Within r²SCAN+rVV10, La₃AgSnSe₇ [No. 173] (at T = 300 K) is found to have a lattice thermal conductivity (a) of 1.0 W/(m K), a lattice thermal conductivity (b) of 1.0 W/(m K) and a lattice thermal conductivity (c) of 1.5 W/(m K).
Within r²SCAN+U, Sr3Ta2VO9 [P-3m1] is found to have a formation energy of -3.29 eV/atom.